Simulation summary

Formula & Space group & Case & Functional & Remark & Result & expt. \\
\hline
Ag2 Al1 Co3 & C2/m & - & WC & - & DOS near E$_F$ (about ±0.2 eV) 0.851 states/eV per atom; spin polarisation near the Fermi level -57.69 %; highest spin magnetic moment among all atomic sites 1.707 μ_B & - \\
Hg1 Mg1 Se2 & Pna2$_1$ & (100) surface plane, 7.4 Å film & PET-MAD-S 1.6+D3(BJ) (machine-learned potential) & - & surface energy per unit area 0.4 J/m² & - \\
Al2 In2 P1 Sb3 & P1 & As-for-Sb substitution (AsSb) (site 1 of 3), 1 in 12 & DFT (PBEsol) & - & ΔE$_{sub}$ -0.3 eV & - \\
CaIrO3-type MgGeO$_3$ & - & - & r2SCAN meta-GGA & - & heat of formation -2.2 eV/atom & MgGeO3 (phase not stated): formation enthalpy = -1208.3 kJ/mol (298 K) \\
Ru1 Sn2 Y1 & Cmcm & (001) surface plane, 3.7 Å film & DFT (PBEsol) & - & DOS near E$_F$ (about ±0.2 eV) 1.141 states/eV per atom & - \\
Mo1 Ta4 W3 & Pmmm & neutral Ta vacancy defect (VTa) (next to 8 W), 32-atom cell, from the pure elements & r2SCAN meta-GGA & - & formation enthalpy 5.1 eV & - \\
Co4 Fe1 Pt1 & P6/mmm & (10$\bar{1}$0) surface plane, 13.8 Å film & DFT (PBEsol) & - & average distance from each atom to its closest neighbor 2.338 Å; slab thickness d between the centres of the outermost atoms 12.45 Å; shortest interatomic distance 2.203 Å & - \\
cinnabar-type HgSe & - & Ge-for-Se substitution (GeSe), 1 in 12 & r2SCAN+D3(BJ) & - & calculated largest energy gap near the Fermi level 0.355 eV; calculated highest occupied to lowest unoccupied eigenvalue gap 0.355 eV & undoped HgSe (F-43m): band gap = 0.0 eV (zero-gap material) \\
Ag1 La1 S2 Sr1 Te1 & Cmcm & neutral Te interstitial (Te$_\text{i}$), 36-atom cell, from the pure elements & HSE06 hybrid DFT & doubtful: it includes the strain energy of another functional's geometry & formation enthalpy 1.0 eV & - \\
Ga2 La5 & C2/c & - & r2SCAN meta-GGA & doubtful: it includes the strain energy of another functional's geometry & heat of formation -0.4 eV/atom & - \\
Ag1 Pd12 Sn3 & P4/mmm & Sb-for-Sn substitution (SbSn) (site 1 of 2), 1 in 6 & r2SCAN meta-GGA & - & ΔE$_{sub}$ 0.3 eV & - \\
C8 Mo1 Si7 & I$\bar{4}$m2 & neutral C vacancy defect (VC) (next to 1 Mo and 3 Si), 32-atom cell & r2SCAN meta-GGA & - & DOS near E$_F$ (about ±0.4 eV) 0.126 states/eV per atom; spin polarisation near the Fermi level 49.23 %; total spin moment per cell 2.827 μ_B; highest spin magnetic moment among all atomic sites 1.007 μ_B & - \\
Co1 Ga3 La3 Sn2 & P$\bar{6}$2m & (10$\bar{1}$0) surface plane, 6.4 Å film & GAM & - & work function 3.3 eV & - \\
Al4 B3 Ga1 N8 & Cm & neutral Al vacancy defect (VAl) (site 3 of 4), 48-atom cell & r2SCAN+D3(BJ)-ATM & - & total spin moment per cell 3 μ_B; highest spin magnetic moment among all atomic sites 0.577 μ_B & - \\
Hf2 Se4 Te2 Zr1 & Cm & - & r2SCAN+D3(BJ) & doubtful: the gap is so narrow that the bands may be crossed or inverted & calculated electronic band gap 0.1 eV & - \\
Ag1 Cs3 O1 & P6$_3$/mmc & - & DFT (PBEsol) & - & total (electronic + ionic) dielectric constant 11 & - \\
TiCu8 & I4/mmm & - & r2SCAN+D3(BJ)-ATM & - & heat of formation 0.0 eV/atom & - \\
Co1 La1 P2 Pd1 & P4/nmm & (110) surface plane, 4.1 Å film & r2SCAN meta-GGA & - & surface energy per unit area 1.2 J/m² & - \\
Ag1 O2 Tl1 & R$\bar{3}$m & Au-for-Ag substitution (AuAg), 11.1% Au & v2-sregTM & - & DOS near E$_F$ (about ±0.4 eV) 0.281 states/eV per atom & - \\
CsEuS2 & R-3m & (11-20) surface, 8.3 Å film & r2SCAN meta-GGA & - & net spin moment 1.5 μB per atom & - \\
Hf1 Rh1 Sc1 Zn1 & P4mm & - & PET-OMat-S (machine-learned potential) & without LO-TO splitting & top zone-centre optical mode 231 1/cm & - \\
Al2 Ga1 In1 S6 & C2/c & - & vdW-DF2 & - & calculated largest energy gap near the Fermi level 1.323 eV; calculated highest occupied to lowest unoccupied eigenvalue gap 1.323 eV & - \\
F6 Mn1 Na1 Rb2 & I4/mmm & (100) surface plane, 11.7 Å film & r2SCAN+rVV10 & doubtful: it includes the strain energy of another functional's geometry & surface energy per unit area 0.5 J/m² & - \\
Ce1 H2 O6 P2 & P$\bar{3}$m1 & isolated sheet, 2 layers & r2SCAN+D3(BJ) & - & CBM depth below vacuum 5.3 eV & - \\